Simulation summary

Calculations on N incorporated on the Te sublattice (N_Te) in La₂Ag₂O₂TeSe (space group P4mm) with r²SCAN with HSE06 band edges yield a transition level above valence band (+1/-1) of 0.53 eV and a transition level below conduction band (+1/-1) of 1.52 eV.

With r²SCAN+rVV10 with HSE06 band edges, we obtain for F incorporated on the Te sublattice (F_Te) in SrCaTeSe (space group R3m) a unpaired electrons (charge +1) of 0.00 and a unpaired electrons (charge 0) of 1.

With r2SCAN, we obtain for a small hole polaron in Cu₂MgTiS₄ (space group I4̄2m) (remark: no self-trapped carrier was found) a trapping energy of 0.00 eV.

With r²SCAN with HSE06 band edges, we obtain for a F vacancy (V_F) in RbNa₂TmF₆ (space group R3) (9b position, fractional coordinates 0.01, 0.34, 0.13) a unpaired electrons (charge +1) of 0.00, a unpaired electrons (charge 0) of 1 and a unpaired electrons (charge -1) of 0.00.

Calculations on Lu incorporated on the Hf sublattice (Lu_Hf) in HfO₂ (space group Pca2₁) with HSE06 yield a transition level above valence band (0/-1) of 0.57 eV and a transition level below conduction band (0/-1) of 5.51 eV.

With r2SCAN, we obtain for PrPd₂Si₂(101) surface (space group I4/mmm) (top layer Pr, then Pd) a work function of 2.17 eV.

With r²SCAN with HSE06 band edges, we obtain for O on P's site in InSiP3 (space group Pnma) (site 4c at 0.13 0.25 0.1, in the growth that favours it most) a formation energy with Fermi level in mid gap of 2.00 eV.

Calculations on P incorporated on the Si sublattice (P_Si) in Mg₂SiO₄ (space group Fd3̄m) with r²SCAN with HSE06 band edges yield a unpaired electrons (charge +1) of 0.00, a unpaired electrons (charge 0) of 1 and a unpaired electrons (charge -1) of 0.00.

Calculations on N vacancy in Zn2Sn2As3N (space group C2) (in equilibrium with the phases into which the crystal would decompose) with r²SCAN with HSE06 band edges (remark: further charges may be stable) yield a formation energy with Fermi level at valence band top (charge +1) of 0.11 eV and a formation energy with Fermi level at valence band top (charge 0) of 0.39 eV.

Calculations on an O vacancy (V_O) in Zn₂SiO₄-III (on the 4c site with fractional coordinates (0.39, 0.25, 0.86)) with DD-RSH-CAM (remark: further charges may be stable) yield a transition level above valence band (+2/0) of 3.98 eV and a transition level below conduction band (+2/0) of 3.07 eV.

With HSE06, we obtain for the (112) surface of Hf2Pt2InSb (space group I-42d) (ending in InSb over 2 Pt, from the bulk band edges) an electron affinity of 3.60 eV.

Calculations on a neutral Se vacancy (V_Se) in ordered CdTe₀.₇₅Se₀.₂₅ (space group Pmm2) (Se-rich) with r²SCAN+rVV10 yield a unrelaxed formation energy of 3.89 eV and a change of net moment of 0.0 μB.

With HSE06, we obtain for ordered In₀.₂₅Ga₀.₇₅As(210) surface (space group P4̄3m) (top layer As, then 2 Ga, from the bulk band edges) an ionization potential of 5.00 eV.

With r2SCAN, we obtain for the (10-1) surface of BaNbF7 (space group P21/m) (ending in F over 2 F) an outer atoms move out from slab middle (F) of -0.12 Å.

With r2SCAN, we obtain for Zr hopping between interstitial positions in wurtzite GaN (+4 charge state) (remark: In r2SCAN a form with the displaced host atom further from the guest, or the host further rearranged, lies up to 0.2 eV below the lowest compact form; this method missed its lab check) a migration barrier (within the (0 0 1) plane) of 1.36 eV.

Calculations on FeTi₃S₆(0001) surface (space group P3̄1c) (top layer 3 S, then FeTi₂) with r2SCAN yield a work function of 5.73 eV.